According to rev-vdW-DF2, interstitial O in the Rh(111) subsurface (O coverage 10.6 atoms/nm² (6 per cell), most weakly bound atom at its most stable site 2.15–4.3 Å below the surface, the rest staying adsorbed) has a signed vertical distance of O above the clean slab's top atoms of -3.57 Å, an O–Rh NN distance of 1.92 Å, a r(O···O) to the closest other O in the layer of 5.31 Å and a QTAIM charge of O of -0.81 e.